First-principles data

r2SCAN+rVV10 gives monolayer Ga2SSe2 in the α-In2Se3 structure with atomic sequence Se–Ga–S–Ga–Se from bottom to top (fixed-lattice homogeneous switching, at the TS) (remark: not checked against measurements) a Ga-S bond length (4-coordinated Ga) of 2.19 Å, a closest Ga–Se contact around 4-coordinate Ga of 2.43 Å, a distance from 4-coordinate Ga to its farthest Se neighbor of 2.46 Å, a closest Ga–S contact around 6-coordinate Ga of 2.28 Å, a distance from 6-coordinate Ga to its farthest S neighbor of 3.09 Å and a closest Ga–Se contact around 6-coordinate Ga of 2.44 Å.